At the r²SCAN level, a substitutional Pb impurity at the Ag site in BaCaAg2As2 (P-3m1) (1 out of 8) shows a lattice parameter a of 4.574 Å, a cell length c of 8.510 Å, a mean distance between the dopant and its 3 nearest neighbours of 2.841 Å and a per-atom volume change ΔV/V0 of 3.391 %.